Crystal, Symmetry, Method, Remark, Formation enthalpy [eV per atom]
Zn3MgCd4S2Te6, Cm, PET-OMat-S (machine-learned potential), -, -0.54
ZrAg2Sr2Se3S2, C2/m, HSE, -, -1.42
IrLaCa2, Pnma, SevenNet-0 (machine-learned potential), -, -0.42
CuMn4S8, F-43m, r²SCAN, not the ground state, -0.81
SnSr2O4, P42/ncm, rev-vdW-DF2, doubtful: it includes the strain energy of another functional's geometry, -2.63
Ir4V2Ti2ScY, C222, r2SCAN+SOC, -, -0.74
A15 PtV3, -, vdW-DF-cx, -, -0.45
In2CuAu6, P42/mnm, HSE, doubtful: it includes the strain energy of another functional's geometry, -0.14
NaK3Cs2I6, Cm, SOGGA, doubtful: it includes the strain energy of another functional's geometry, -1.56
Ga2Zn3MgY6, Cm, GGA-PBEsol, -, -0.42
Cr2PbBaO8, I-4, GGA-PBEsol, -, -2.08
Hg8Cd2SeS3Te6, Pm, GGA-PBEsol, -, -0.17
SnTi3, Pmmn, r²SCAN, -, -0.32
Ir2Ru3Mn, P2/m, GGA-PBEsol, -, 0.00
CdCu2SiSe3Te, Cm, rev-vdW-DF2, doubtful: it includes the strain energy of another functional's geometry, -0.29
Al2Au8Y, C2/m, SG4, doubtful: it includes the strain energy of another functional's geometry, -0.41